Computed values

MVS gives KAlS2 in C2/c a median energy of the optical transitions of 8.329 eV.
r²SCAN predicts that ordered MgGa0.5Al1.5O4 in R3m, rhombohedral has a median energy of the optical transitions of 12.98 eV.
HSE06+D3 gives O8SeTe3 in Pm, monoclinic a median energy of the optical transitions of 8.294 eV.
r²SCAN predicts that AsIrSe in P213, cubic has a median energy of the optical transitions of 4.091 eV.
WC gives BiRhS in P213, cubic a median energy of the optical transitions of 1.952 eV.
HSE06 predicts that Be4O3S in Imma, orthorhombic has a median energy of the optical transitions of 11.97 eV.
r2SCANh gives Bi2TaNbO8 in P2 a median energy of the optical transitions of 7.404 eV.
PBEsol gives Ag3Ba2CuO4 in C2/m, monoclinic a median energy of the optical transitions of 4.758 eV and an energy of mixing from BaCu2O2 and BaAg2O2 in the I41/amd structure of -2.401 meV/atom.